Calculated properties

monoclinic HfO2 (P21/c), interstitial O, charge -1, spin 1/2, about C1 symmetry, nucleus: Hf with 8 O at 2.06 to 2.31 Å, 2.1 Å from the atom with the most spin by r2SCAN on HSE06 geometries (remark: this charge is never the stable one; the isotropic part lacks core polarization) => isotropic hyperfine coupling constant of ¹⁷⁷Hf -25.3 MHz, ¹⁷⁷Hf dipolar HFC A_dip (A∥ = A_iso + 2A_dip) -0.58 MHz